Calculated properties

| formula | symmetry | case | method | strain energy [meV per atom] | uniaxial tensile stress (negative in compression) [GPa] |
|---|---|---|---|---|---|
| PbSrCl4 | R-3m, no. 166 | +4.5% uniaxial strain along [11-20] | LDA | 5.464 | 1.533 |
| Bi2Mg2Ca | P-3m1, no. 164 | +1% uniaxial strain along [1-100] | PBEsol | 0.521 | 0.585 |
| CdHgSTe | P3m1, no. 156 | +1.5% uniaxial strain along [11-20] | Stillinger-Weber (force field) | 1.072 | 0.804 |
| Co3IrRu3 | P3m1, no. 156 | -2% uniaxial strain along [0001] | PET-OMat-S (machine-learned potential) | 6.273 | -8.017 |